Simulation summary

r²SCAN run on Mn2Cu (0 1 1) surface [Fddd] finished: work function = 4.40 eV
r²SCAN run on ScAu2Zn [Fm-3m], (331) surface finished: work function = 4.17 eV